formula	system	method	remark	log10 of the net turnover frequency in s⁻¹ at 150 °C, neglecting competing reactions	log10 of the net turnover frequency in s⁻¹ at 250 °C, neglecting competing reactions	log10 of the net turnover frequency in s⁻¹ at 350 °C, neglecting competing reactions	log10 of the net turnover frequency in s⁻¹ at 450 °C, neglecting competing reactions
amorphous SiO2 with 4.1 OH per 100 Å² of surface	reaction O-H* + Mo(C6H6)2 → O-Mo(C6H6)(C6H6·H)*, A = 1.45 nm², P = 10 Pa	transition-state theory on optB88-vdW//r²SCAN+rVV10	r2SCAN+rVV10 missed its lab check on sticking probabilities; a lower path may exist; a structure isn't fully relaxed; one patch of a glass that a learned potential made; the product can fall back, so it assumes a further step that takes 1 s; the slab has a lower form	0.4	-2.0	-4.0	-5.3